According to hybrid DFT (HSE06), a (100)-oriented tetragonal tripotassium vanadate surface (space group I-42m) (5.6 Å thick film) has a surface formation energy of 0.29 J/m2.
According to SevenNet-l3i5 (machine-learned potential), a (100)-oriented orthorhombic Na₂CsH₃ surface (space group Immm) (8.2 Å thick film) has a surface formation energy of 0.25 J/m2.
According to hybrid DFT (HSE06), a (101)-oriented tetragonal Ir₂WTi₃ surface (space group P4/mmm) (8.8 Å thick film) (remark: doubtful: it includes the strain energy of another functional's geometry) has a surface formation energy of 3.07 J/m2.
According to r2SCAN+rVV10, the (010) surface of KBa2BiO5 (space group Immm) (12.9 Å film) has a surface formation energy of 0.86 J/m2.
According to PET-OMAD-S (machine-learned potential), a (10-11)-oriented trigonal Ga₂LaSi₂ surface (space group P-3m1) (13.0 Å thick film) has a surface formation energy of 0.78 J/m2.
According to r2SCAN+rVV10, a (11-20)-oriented hexagonal ZnPtSr surface (space group P-6m2) (10.8 Å thick film) has a surface formation energy of 1.11 J/m2.
According to hybrid DFT (HSE06), a (100)-oriented tetragonal Sn₂ZnPdSr surface (space group P4/nmm) (4.5 Å thick film) (remark: doubtful: it includes the strain energy of another functional's geometry) has a surface formation energy of 0.77 J/m2.
According to DFT (PBEsol), a (001)-oriented orthorhombic perovskite calcium iridate surface (5.3 Å thick film) has a surface formation energy of 1.40 J/m2.
At the hybrid DFT (HSE06) level, a (001)-oriented cotunnite-type manganese difluoride surface (space group Pnma) (10.3 Å thick film) (remark: not the ground state; doubtful: the cells may differ in a second way, such as a distortion that only some of them made, so their differences needn't come from the stated change) shows a surface formation energy of 0.10 J/m2.
According to PET-OMAD-S (machine-learned potential), a (100)-oriented tetragonal GaIrZr₄ surface (space group I422) (13.2 Å thick film) has a surface formation energy of 1.89 J/m2.
At the hybrid DFT (HSE06) level, the (11-20) surface of Ca2Zn2SiGe (space group P-6m2) (4.2 Å film) (remark: doubtful: it includes the strain energy of another functional's geometry) shows a surface formation energy of 1.02 J/m2.
According to hybrid DFT (HSE06), the (010) surface of Cu2SbTe3 (space group Cc) (14.7 Å film) (remark: doubtful: it includes the strain energy of another functional's geometry) has a surface formation energy of 0.05 J/m2.